Computed values

When hexagonal Sr2Rh12Si7 (space group P-6) is calculated with r2SCAN meta-GGA, the magnetic moment per atom is 0.00 μB/atom.
When orthorhombic Sr2Au3As (space group Imm2) is calculated with r2SCAN+rVV10, the magnetic moment per atom is 0.00 μB/atom.
When CaFe3Ti4O12 (space group Im-3) is calculated with HSE06 hybrid DFT (remark: the magnetic order is undecided), the magnetic moment per atom is 0.00 μB/atom.
When tetragonal ZrGeSb (space group P4/nmm) is calculated with r2SCAN meta-GGA, the magnetic moment per atom is 0.00 μB/atom.
We ran r2SCAN+U on orthorhombic KNiAlF6 (space group Imma) and found that its magnetic moment per atom is 0.00 μB/atom.
When orthorhombic Fe5Ga3 (space group Cmmm) is calculated with revTPSS, the magnetic moment per atom is 1.32 μB/atom.
We ran r2SCAN meta-GGA on orthorhombic InV2O5 (space group Cmcm) (remark: the magnetic order is undecided) and found that its magnetic moment per atom is 0.38 μB/atom.
We ran r2SCAN meta-GGA on Tm5Co2Au (space group I4/mcm) (remark: 4f moments left out) and found that its magnetic moment per atom is 0.00 μB/atom.
We ran r2SCAN meta-GGA on triclinic Y4Ti3O12 (space group P-1) and found that its magnetic moment per atom is 0.00 μB/atom.
When orthorhombic LiSr3Cd (space group Cmcm) is calculated with r2SCAN+rVV10, the magnetic moment per atom is 0.00 μB/atom.
We ran r2SCAN+rVV10 on cubic Mg3ZnS4 (space group P-43m) and found that its magnetic moment per atom is 0.00 μB/atom.
We ran r2SCAN meta-GGA on tetragonal CuIn2PSe2 (space group I-4m2) and found that its magnetic moment per atom is 0.00 μB/atom.
We ran r2SCAN meta-GGA on tetragonal AgCu2PSe4 (space group I-42m) and found that its magnetic moment per atom is 0.00 μB/atom.
When monoclinic KNd(CO3)2 (space group Pc) is calculated with r2SCAN+rVV10 (remark: 4f moments left out), the magnetic moment per atom is 0.00 μB/atom.
We ran HSE06 hybrid DFT on monoclinic Cu2HgSiTe2Se2 (space group C2) and found that its magnetic moment per atom is 0.00 μB/atom.
When hexagonal YGa3 (space group P63/mmc) is calculated with r2SCAN meta-GGA, the magnetic moment per atom is 0.00 μB/atom.
When Ba3BiO (space group Pm-3m) is calculated with r2SCAN meta-GGA, the magnetic moment per atom is 0.00 μB/atom.
We ran r2SCAN meta-GGA on monoclinic Ga5As3Se3 (space group Cm) and found that its magnetic moment per atom is 0.00 μB/atom.
We ran optB86b-vdW on La2BiN (space group P4/nmm) and found that its magnetic moment per atom is 0.00 μB/atom.
When monoclinic BaCuSiTe3 (space group Pc) is calculated with r2SCAN+rVV10, the magnetic moment per atom is 0.00 μB/atom.
When NdScTe3 (space group Cmcm) is calculated with r2SCAN+rVV10 (remark: 4f moments left out), the magnetic moment per atom is 0.00 μB/atom.
We ran r2SCAN meta-GGA on Cu2AlSi2 (space group P4/nmm) and found that its magnetic moment per atom is 0.00 μB/atom.
When α-PbO2-type SnO2 (space group Pbcn) is calculated with r2SCAN meta-GGA, the magnetic moment per atom is 0.00 μB/atom.
When haydeeite (Cu3Mg(OH)6Cl2) is calculated with r2SCAN+U (remark: the magnetic order is undecided), the magnetic moment per atom is 0.17 μB/atom.